| crystal | symmetry | functional | volume [Å³ per atom] |
|---|---|---|---|
| monoclinic Co2Pd3Mn4 | No. 12 | MACE-MPA-0 (machine-learned potential) | 14 |
| monoclinic Sn5CdSe6 | No. 12 | DFT-PBEsol | 26 |
| MoSiGe | Cmmm | DFT-PBEsol | 14 |
| orthorhombic Mo2WPt6Cu3 | No. 65 | PET-OMat-S (machine-learned potential) | 15 |